Relaxed structures from a DFT study of MoI4 adsorbed on Si-terminated Mo3Si(110) precovered with 7.4 CH3 per nm²

They can include metastable forms and reference structures, such as a clean host or a free molecule. Learned potentials proposed many of the starting structures, and made any amorphous part.

A slab (C10H30I4Mo49Si24, net moment 2.1 μB), relaxed in rev-vdW-DF2 with the first 32 atoms held:
117
Lattice="11.9807 0 0 -3.9936 11.2955 0 0 0 27.5" pbc="T T F"
Si 5.99 0 6
Si 9.984 1.412 6
Si 1.997 2.824 6
Si 5.99 4.236 6
Si -1.997 5.648 6
Si 1.997 7.06 6
Si 5.99 8.472 6
Si -1.997 9.884 6
Mo 0.499 0.706 6.865
Mo 3.494 0.706 6.865
Mo -0.499 3.53 6.865
Mo 8.486 3.53 6.865
Mo 4.493 6.354 6.865
Mo 7.488 6.354 6.865
Mo 0.499 9.178 6.865
Mo 3.494 9.178 6.865
Mo 7.987 0.706 7.729
Mo 5.99 2.118 7.729
Mo 3.994 3.53 7.729
Mo 1.997 4.942 7.729
Mo 0 6.354 7.729
Mo -1.997 7.766 7.729
Mo 7.987 9.178 7.729
Mo 5.99 10.589 7.729
Mo 1.498 2.118 8.594
Mo 10.483 2.118 8.594
Mo 6.489 4.942 8.594
Mo 9.485 4.942 8.594
Mo 2.496 7.766 8.594
Mo 5.491 7.766 8.594
Mo -1.498 10.589 8.594
Mo 1.498 10.589 8.594
Si 11.961 0.012 9.425
Si 3.993 1.408 9.423
Si 7.989 2.825 9.423
Si 0.019 4.23 9.428
Si 3.991 5.637 9.429
Si 7.979 7.073 9.434
Si 0.007 8.46 9.428
Si 3.997 9.893 9.435
Mo 6.555 0.759 10.334
Mo 5.431 3.47 10.329
Mo 1.495 6.29 10.342
Mo -1.455 6.409 10.315
Mo -2.547 9.123 10.311
Mo 6.498 9.246 10.337
Mo 9.401 0.642 10.4
Mo 2.578 3.589 10.393
Mo 1.993 0.693 11.12
Mo 0.001 2.124 11.1
Mo 9.989 3.544 11.119
Mo 8.01 4.961 11.088
Mo 5.977 6.334 11.11
Mo 2.007 9.187 11.126
Mo -0.022 10.565 11.085
Mo 3.991 7.765 11.176
Mo 4.384 1.986 12.008
Mo 7.602 2.248 12.011
Mo 0.443 4.892 11.975
Mo 8.468 7.675 11.996
Mo -0.472 7.842 11.974
Mo 7.559 10.666 11.969
Mo 3.632 5.132 12.218
Mo 4.349 10.385 12.245
Si 5.972 0.011 12.714
Si 6.007 4.227 12.708
Si 10.005 1.456 12.79
Si 1.978 2.785 12.788
Si -1.972 5.685 12.832
Si 1.944 7.068 12.841
Si 6.031 8.479 12.776
Si -2.02 9.85 12.817
H 4.441 1.514 14.202
H 7.561 2.776 14.211
C 5.174 0.662 14.335
C 6.812 3.614 14.338
C 3.661 5.084 14.439
H 7.716 7.432 14.371
C 6.686 7.851 14.467
C 4.34 10.396 14.474
C 10.336 1.521 14.674
C 1.669 2.667 14.669
C 10.024 5.325 14.72
H 4.241 5.99 14.696
C 1.728 7.619 14.667
H 1.203 8.586 14.704
H 3.758 9.494 14.733
C -1.897 10.079 14.721
H 7.393 4.437 14.778
H 0.585 11.159 14.798
H 1.128 1.729 14.856
H 10.881 2.451 14.882
H 4.168 4.226 14.9
H 2.681 5.18 14.922
H 6.057 7.037 14.859
H 5.326 10.3 14.947
H 3.839 11.256 14.942
H 10.954 0.675 15.016
H 5.922 1.032 15.05
H 1.053 3.501 15.04
H 9.556 4.361 14.96
H -1.656 11.117 14.992
H 6.076 3.247 15.067
H -0.913 5.297 15.075
H -1.128 9.411 15.146
H 2.607 2.664 15.242
H 1.14 6.878 15.23
H 2.7 7.733 15.171
H 6.746 8.665 15.207
H -2.86 9.813 15.186
H 9.402 1.511 15.253
H 9.508 6.124 15.278
I 4.531 2.765 17.877
I 4.626 7.063 17.861
I 0.9 5.021 17.961
Mo 3.385 4.949 18.705
I 3.452 4.941 21.285

A slab (C10H30I4Mo49Si24, net moment 2.1 μB), relaxed in rev-vdW-DF2 with the first 32 atoms held:
117
Lattice="11.9807 0 0 -3.9936 11.2955 0 0 0 27.5" pbc="T T F"
Si 5.99 0 6
Si 9.984 1.412 6
Si 1.997 2.824 6
Si 5.99 4.236 6
Si -1.997 5.648 6
Si 1.997 7.06 6
Si 5.99 8.472 6
Si -1.997 9.884 6
Mo 0.499 0.706 6.865
Mo 3.494 0.706 6.865
Mo -0.499 3.53 6.865
Mo 8.486 3.53 6.865
Mo 4.493 6.354 6.865
Mo 7.488 6.354 6.865
Mo 0.499 9.178 6.865
Mo 3.494 9.178 6.865
Mo 7.987 0.706 7.729
Mo 5.99 2.118 7.729
Mo 3.994 3.53 7.729
Mo 1.997 4.942 7.729
Mo 0 6.354 7.729
Mo -1.997 7.766 7.729
Mo 7.987 9.178 7.729
Mo 5.99 10.589 7.729
Mo 1.498 2.118 8.594
Mo 10.483 2.118 8.594
Mo 6.489 4.942 8.594
Mo 9.485 4.942 8.594
Mo 2.496 7.766 8.594
Mo 5.491 7.766 8.594
Mo -1.498 10.589 8.594
Mo 1.498 10.589 8.594
Si 11.96 0.008 9.429
Si 3.992 1.409 9.422
Si 7.988 2.827 9.422
Si 0.021 4.229 9.43
Si 3.995 5.638 9.434
Si 7.979 7.072 9.426
Si 0.008 8.46 9.426
Si 3.993 9.894 9.434
Mo 6.55 0.763 10.332
Mo 5.429 3.472 10.333
Mo 1.497 6.288 10.345
Mo -1.444 6.407 10.31
Mo -2.549 9.125 10.309
Mo 6.49 9.244 10.343
Mo 9.401 0.648 10.395
Mo 2.579 3.59 10.396
Mo 1.992 0.691 11.12
Mo 0 2.118 11.097
Mo 9.99 3.546 11.12
Mo 8.013 4.969 11.082
Mo 5.982 6.349 11.124
Mo 2.006 9.183 11.124
Mo -0.025 10.562 11.083
Mo 3.994 7.766 11.178
Mo 4.378 1.979 12.01
Mo 7.601 2.255 12.009
Mo 0.442 4.895 11.982
Mo 8.464 7.694 11.97
Mo -0.477 7.838 11.972
Mo 7.545 10.639 11.98
Mo 3.638 5.129 12.225
Mo 4.35 10.402 12.224
Si 5.966 0.007 12.706
Si 6.019 4.228 12.703
Si 10.007 1.455 12.787
Si 1.975 2.781 12.786
Si -1.974 5.684 12.825
Si 1.952 7.063 12.847
Si 6.036 8.473 12.842
Si -2.021 9.848 12.823
H 4.427 1.505 14.192
H 7.547 2.673 14.159
C 5.161 0.651 14.323
C 6.824 3.539 14.301
C 3.683 5.06 14.448
C 4.308 10.47 14.45
C 10.343 1.537 14.665
C 1.629 2.717 14.663
C 9.863 5.435 14.724
H 4.298 5.939 14.708
H 6.799 6.973 14.712
C 1.741 7.605 14.678
C 6.248 7.926 14.67
H 1.184 8.553 14.726
H 3.692 9.594 14.717
C -1.902 10.108 14.723
H 7.437 4.318 14.773
H 0.566 11.146 14.772
H 7.824 0.058 14.895
H 1.1 1.777 14.87
H 10.889 2.469 14.863
H 4.165 4.181 14.897
H 2.709 5.18 14.938
H 5.285 10.35 14.934
H 10.956 0.691 15.017
H 6.082 3.169 15.021
H 0.996 3.555 14.999
H 9.675 4.385 14.991
H -1.674 11.152 14.982
H 5.897 1.014 15.053
H 9.053 6.057 15.141
H 9.407 1.54 15.24
H 2.56 2.745 15.245
H -1.178 5.754 15.201
H 1.186 6.843 15.245
H 2.716 7.752 15.167
H 5.271 7.781 15.158
H 6.809 8.681 15.241
H -1.129 9.454 15.159
H -2.864 9.834 15.184
I 6.153 5.542 17.759
I 7.963 1.729 17.905
I 3.807 2.03 17.954
Mo 5.988 3.165 18.775
I 6.038 3.281 21.355

A slab (C10H30I4Mo49Si24), relaxed in rev-vdW-DF2 with the first 32 atoms held:
117
Lattice="11.9807 0 0 -3.9936 11.2955 0 0 0 27.5" pbc="T T F"
Si 5.99 0 6
Si 9.984 1.412 6
Si 1.997 2.824 6
Si 5.99 4.236 6
Si -1.997 5.648 6
Si 1.997 7.06 6
Si 5.99 8.472 6
Si -1.997 9.884 6
Mo 0.499 0.706 6.865
Mo 3.494 0.706 6.865
Mo -0.499 3.53 6.865
Mo 8.486 3.53 6.865
Mo 4.493 6.354 6.865
Mo 7.488 6.354 6.865
Mo 0.499 9.178 6.865
Mo 3.494 9.178 6.865
Mo 7.987 0.706 7.729
Mo 5.99 2.118 7.729
Mo 3.994 3.53 7.729
Mo 1.997 4.942 7.729
Mo 0 6.354 7.729
Mo -1.997 7.766 7.729
Mo 7.987 9.178 7.729
Mo 5.99 10.589 7.729
Mo 1.498 2.118 8.594
Mo 10.483 2.118 8.594
Mo 6.489 4.942 8.594
Mo 9.485 4.942 8.594
Mo 2.496 7.766 8.594
Mo 5.491 7.766 8.594
Mo -1.498 10.589 8.594
Mo 1.498 10.589 8.594
Si 3.987 1.405 9.431
Si 7.978 2.799 9.443
Si 3.984 5.658 9.434
Si 8.022 7.075 9.412
Si 0.007 8.449 9.395
Si 3.986 9.898 9.424
Si 11.961 0.027 9.454
Si 0.008 4.244 9.453
Mo 5.442 3.45 10.287
Mo 2.543 3.608 10.332
Mo -2.537 9.148 10.331
Mo 6.502 9.249 10.318
Mo 6.528 0.746 10.378
Mo 9.403 0.689 10.433
Mo 1.459 6.262 10.384
Mo -1.412 6.401 10.364
Mo 7.993 4.937 11.041
Mo 2.028 0.734 11.144
Mo 0.05 2.174 11.142
Mo 9.996 3.533 11.095
Mo 5.993 6.42 11.055
Mo 1.973 9.12 11.105
Mo -0.028 10.559 11.102
Mo 3.998 7.77 11.15
Mo 8.395 7.692 11.958
Mo 7.561 10.665 11.977
Mo 4.529 2.003 12.069
Mo -0.413 7.942 12.117
Mo 4.331 10.391 12.134
Mo 7.391 2.262 12.195
Mo 3.583 5.031 12.168
Mo 0.474 4.786 12.312
Si 6.045 4.397 12.56
Si 9.956 5.609 12.681
Si 9.924 1.42 12.807
Si 2.143 2.837 12.759
Si 1.983 7.009 12.83
Si -2.035 9.906 12.844
Si 1.896 11.058 12.795
Si 6.06 8.495 12.87
H 8.262 3.32 13.947
H 7.639 11.018 14.047
H 4.958 2.132 14.145
C 6.09 2.182 14.053
H 8.362 7.064 14.071
C 11.108 0.703 14.163
C 8.945 2.476 14.155
C 8.894 6.086 14.204
H 8.103 5.338 14.348
C -0.624 7.811 14.306
C 4.326 10.546 14.341
H -0.098 1.448 14.385
H 9.859 3.006 14.463
Mo 2.328 4.924 14.53
H 6.451 1.334 14.635
H -0.115 8.726 14.619
H 1.102 9.721 14.635
C 1.313 10.79 14.593
H 6.294 3.061 14.674
C 2.409 7.366 14.678
H 3.422 7.783 14.656
H -1.62 7.883 14.74
H 3.708 9.696 14.666
C -2.179 10.243 14.733
H 4.372 0.039 14.77
H 7.865 0.15 14.766
H -0.114 6.97 14.777
C 6.27 8.335 14.789
H 5.298 10.429 14.816
I 5.006 5.247 14.937
H -2.569 11.249 14.896
H 8.586 1.887 15.009
H 1.679 8.111 15.006
H 10.495 0.54 15.061
I -0.253 4.464 15.087
H 9.47 6.213 15.129
H 6.826 7.433 15.061
H 6.856 9.2 15.137
H -2.884 9.524 15.178
H 5.327 8.319 15.35
H -1.231 10.16 15.273
H 2.011 11.007 15.408
I 2.58 2.3 15.472
H 2.389 6.718 15.603
I 2.513 5.305 17.524

A slab (C10H30I4Mo49Si24, net moment 2.1 μB), relaxed in rev-vdW-DF2 with the first 32 atoms held:
117
Lattice="11.9807 0 0 -3.9936 11.2955 0 0 0 27.5" pbc="T T F"
Si 5.99 0 6
Si 9.984 1.412 6
Si 1.997 2.824 6
Si 5.99 4.236 6
Si -1.997 5.648 6
Si 1.997 7.06 6
Si 5.99 8.472 6
Si -1.997 9.884 6
Mo 0.499 0.706 6.865
Mo 3.494 0.706 6.865
Mo -0.499 3.53 6.865
Mo 8.486 3.53 6.865
Mo 4.493 6.354 6.865
Mo 7.488 6.354 6.865
Mo 0.499 9.178 6.865
Mo 3.494 9.178 6.865
Mo 7.987 0.706 7.729
Mo 5.99 2.118 7.729
Mo 3.994 3.53 7.729
Mo 1.997 4.942 7.729
Mo 0 6.354 7.729
Mo -1.997 7.766 7.729
Mo 7.987 9.178 7.729
Mo 5.99 10.589 7.729
Mo 1.498 2.118 8.594
Mo 10.483 2.118 8.594
Mo 6.489 4.942 8.594
Mo 9.485 4.942 8.594
Mo 2.496 7.766 8.594
Mo 5.491 7.766 8.594
Mo -1.498 10.589 8.594
Mo 1.498 10.589 8.594
Si 11.96 0.008 9.43
Si 3.992 1.409 9.423
Si 7.989 2.827 9.423
Si 0.021 4.229 9.428
Si 3.993 5.637 9.434
Si 7.979 7.072 9.426
Si 0.008 8.46 9.426
Si 3.993 9.893 9.432
Mo 6.55 0.763 10.331
Mo 5.43 3.474 10.331
Mo 1.497 6.287 10.343
Mo -1.445 6.408 10.308
Mo -2.549 9.125 10.31
Mo 6.49 9.243 10.345
Mo 9.402 0.647 10.396
Mo 2.579 3.588 10.397
Mo 1.991 0.69 11.122
Mo 0.001 2.119 11.099
Mo 9.99 3.548 11.117
Mo 8.012 4.969 11.083
Mo 5.981 6.347 11.123
Mo 2.007 9.185 11.123
Mo -0.025 10.563 11.084
Mo 3.994 7.765 11.176
Mo 4.381 1.984 12.008
Mo 7.598 2.253 12.007
Mo 0.443 4.89 11.98
Mo 8.463 7.693 11.971
Mo -0.477 7.838 11.969
Mo 7.545 10.638 11.982
Mo 3.637 5.128 12.227
Mo 4.352 10.403 12.221
Si 5.965 0.009 12.708
Si 6.015 4.228 12.706
Si 10.004 1.462 12.783
Si 1.974 2.78 12.795
Si -1.973 5.684 12.821
Si 1.951 7.061 12.839
Si 6.034 8.466 12.845
Si -2.02 9.846 12.823
H 4.435 1.507 14.195
H 7.556 2.731 14.191
C 5.166 0.653 14.33
C 6.82 3.582 14.324
C 4.325 10.479 14.441
C 3.675 5.062 14.454
C 10.339 1.562 14.657
C 1.661 2.673 14.681
C 9.891 5.437 14.722
H 4.289 5.94 14.72
H 6.814 6.979 14.72
C 1.736 7.612 14.664
C 6.245 7.921 14.673
H 1.174 8.558 14.711
H 3.712 9.599 14.707
C -1.893 10.08 14.725
H 10.884 2.498 14.843
H 7.419 4.384 14.778
H 0.571 11.149 14.782
H 7.837 0.063 14.89
H 1.105 1.745 14.869
H 4.154 4.18 14.901
H 2.698 5.181 14.936
H 5.301 10.361 14.927
H 10.957 0.724 15.012
H 6.08 3.214 15.046
H 1.057 3.519 15.048
H 9.65 4.399 14.992
H -1.689 11.124 15.001
H 5.909 1.014 15.055
H 2.715 7.772 15.142
H -1.101 9.437 15.146
H 9.409 1.564 15.243
H -1.122 5.701 15.179
H 9.128 6.106 15.155
H 1.192 6.851 15.243
H 5.27 7.762 15.16
H 6.788 8.687 15.248
H -2.846 9.775 15.186
H 2.599 2.655 15.252
I 7.614 1.709 17.858
I 7.222 10.665 17.937
I 3.452 8.757 18.071
Mo 4.775 10.864 18.779
I 4.81 11.02 21.355

A slab (C10H30I4Mo49Si24), relaxed in rev-vdW-DF2 with the first 32 atoms held:
117
Lattice="11.9807 0 0 -3.9936 11.2955 0 0 0 27.5" pbc="T T F"
Si 5.99 0 6
Si 9.984 1.412 6
Si 1.997 2.824 6
Si 5.99 4.236 6
Si -1.997 5.648 6
Si 1.997 7.06 6
Si 5.99 8.472 6
Si -1.997 9.884 6
Mo 0.499 0.706 6.865
Mo 3.494 0.706 6.865
Mo -0.499 3.53 6.865
Mo 8.486 3.53 6.865
Mo 4.493 6.354 6.865
Mo 7.488 6.354 6.865
Mo 0.499 9.178 6.865
Mo 3.494 9.178 6.865
Mo 7.987 0.706 7.729
Mo 5.99 2.118 7.729
Mo 3.994 3.53 7.729
Mo 1.997 4.942 7.729
Mo 0 6.354 7.729
Mo -1.997 7.766 7.729
Mo 7.987 9.178 7.729
Mo 5.99 10.589 7.729
Mo 1.498 2.118 8.594
Mo 10.483 2.118 8.594
Mo 6.489 4.942 8.594
Mo 9.485 4.942 8.594
Mo 2.496 7.766 8.594
Mo 5.491 7.766 8.594
Mo -1.498 10.589 8.594
Mo 1.498 10.589 8.594
Si 11.948 0.002 9.433
Si 3.968 1.399 9.439
Si 8.006 2.829 9.386
Si 7.979 7.086 9.408
Si 0.03 8.478 9.437
Si 4.017 9.9 9.431
Si 0.016 4.216 9.451
Si 3.978 5.625 9.473
Mo 6.548 0.775 10.265
Mo 5.422 3.483 10.294
Mo 1.485 6.242 10.323
Mo -1.432 6.383 10.257
Mo -2.549 9.145 10.307
Mo 9.45 0.665 10.404
Mo 2.538 3.568 10.414
Mo 6.516 9.234 10.399
Mo 8.012 4.967 11.03
Mo 1.95 0.668 11.145
Mo 10.009 3.556 11.119
Mo 5.979 6.338 11.113
Mo 4.006 7.764 11.137
Mo 0.003 2.142 11.179
Mo 2.017 9.213 11.192
Mo -0.036 10.608 11.167
Mo 7.628 2.293 11.925
Mo -0.445 7.865 11.895
Mo 4.391 2.05 11.982
Mo 8.397 7.681 11.954
Mo 4.34 10.396 12.145
Mo 0.477 4.841 12.239
Mo 7.585 10.791 12.161
Mo 3.556 4.982 12.339
Si 6.182 0.295 12.697
Si 6.058 4.217 12.662
Si -2.021 5.744 12.685
Si 2.012 6.987 12.673
Si 5.97 8.395 12.828
Si 9.975 1.493 12.855
Si 2.012 2.808 12.932
Si -2.179 9.768 12.884
C 0.76 9.447 13.089
H 0.159 10.365 13.322
H 0.151 8.608 13.608
H 1.588 9.482 13.821
H 7.691 2.582 13.933
H 8.432 7.427 14.029
H 4.578 1.75 14.145
C 7.074 3.516 14.136
C 9.116 6.545 14.233
C 5.285 0.88 14.295
C 4.036 10.306 14.348
C 7.521 10.686 14.362
H 2.304 0.97 14.537
H 7.813 4.248 14.473
H 3.477 9.363 14.476
Mo 1.868 5.541 14.622
H 0.155 0.237 14.687
C 2.017 2.017 14.671
C 5.934 7.927 14.679
H 4.692 0.115 14.813
C 9.772 1.752 14.751
H 8.487 5.858 14.814
H 6.427 6.956 14.803
C -1.729 9.739 14.78
H 7.921 9.782 14.822
H 6.522 10.834 14.771
H -2.086 6.963 14.883
H 4.974 10.175 14.898
H 3.474 11.077 14.893
H 6.027 1.273 15.003
H 9.375 2.75 14.957
H 6.464 3.189 14.987
I -0.513 4.493 14.963
H 4.889 7.827 15.003
H -0.675 9.56 15.016
H 1.026 2.065 15.143
I 4.352 4.893 15.098
H 9.065 1.02 15.159
H -2.288 8.917 15.247
H 10.722 1.646 15.288
H 6.427 8.655 15.334
H -2.042 10.651 15.299
H 2.728 2.494 15.36
I 1.664 7.857 16.067
I 1.841 4.493 17.442
